SOGGA run on Cu2CdSnTe4 (No. 121), +3% axial strain along [100] at fixed cross-section finished: E_strain = 5.267 meV atom⁻¹, uniaxial stress (tension positive) = 1.976 GPa